We ran r2SCAN on Ba4CuZn in P4/mmm and found that its resistivity times mean free path, ρλ (along c) is 25.37 10⁻¹⁶ Ω m².
We ran PBEsol on W2AlSi3 in P4mm and found that its resistivity times mean free path, ρλ (along c) is 48.27 10⁻¹⁶ Ω m².
When BaPtCu4 in P-6m2 is calculated with r2SCAN, the resistivity times mean free path, ρλ (along c) is 17.10 10⁻¹⁶ Ω m².
We ran PBEsol on MgGa5 in R32 and found that its resistivity times mean free path, ρλ (along c) is 6.995 10⁻¹⁶ Ω m².
We ran r2SCAN on Sr2CaAu in P4mm and found that its resistivity times mean free path, ρλ (along c) is 21.63 10⁻¹⁶ Ω m².
We ran r2SCAN on Y4Zr in I4/m and found that its resistivity times mean free path, ρλ (along c) is 20.75 10⁻¹⁶ Ω m².
When BaAgGa3 in I4mm is calculated with PBEsol, the resistivity times mean free path, ρλ (along c) is 20.84 10⁻¹⁶ Ω m², the Poisson's ratio (Hill average) is 0.289, the longitudinal speed of sound in a polycrystal is 3.728 km/s, the transverse speed of sound in a polycrystal is 2.031 km/s and the elastic Debye temperature is 239.8 K.
We ran r2SCAN on YAuNiGe2 in I-4m2 (lattice fixed to that of YCuNiGe2) and found that its resistivity times mean free path, ρλ (along c) is 9.303 10⁻¹⁶ Ω m².
When body-centered cubic vanadium (uniaxial strain ∥ [111]: -0.75%) is calculated with BLYP, the resistivity times mean free path, ρλ (along c) is 3.525 10⁻¹⁶ Ω m², the energy relative to the unstrained cell is 0.035 meV/atom and the uniaxial stress, positive in tension is -0.262 GPa.
When Sc2TiN2 in R-3m (on the lattice of Sc2ZrN2) is calculated with PBEsol, the resistivity times mean free path, ρλ (along c) is 90.48 10⁻¹⁶ Ω m².
We ran PBEsol on NbAgGa2 in P4/mmm and found that its resistivity times mean free path, ρλ (along c) is 14.84 10⁻¹⁶ Ω m².
We ran r2SCAN on Ca2Mg3Zn in R-3m and found that its resistivity times mean free path, ρλ (along c) is 11.25 10⁻¹⁶ Ω m².